Calculated properties

DFT-PBEsol predicts that an In$_{Sn}$ center (site 1 of 4) in Sn$_4$Ge$_2$SeTe$_5$ in P3m1 (1 of 12 replaced) (remark: doubtful) has a total magnetic moment per cell of 0.000 μ_B and a maximum site-projected spin moment of 0.000 μ_B. DFT-PBEsol gives the (11-20) surface of Si2CGe in R3m (8.4 Å film) an electron work function of 4.43 eV.